Simulation summary

Within DFT-HSE06, a defect pair of hydrogen at an interstitial site and fluorine on the oxygen site in m-hafnium oxide (charge +1, spin 1/2, on the O site with 3 Hf at a mean 2.08 Å, about C1 symmetry, nucleus: Hf with 7 O at 2.10 to 2.23 Å and 1 H at 2.34 Å, with the most spin) (remark: hardly checked against measurements for such a metal; this charge is never the stable one; the orbital term is left out, and may be large; the isotropic part lacks core polarization) is found to have a principal ¹⁷⁷Hf hyperfine value (smallest in size) of 3.81 MHz, a principal ¹⁷⁷Hf hyperfine value (middle in size) of -14.1 MHz and a principal ¹⁷⁷Hf hyperfine value (largest in size) of -22.6 MHz.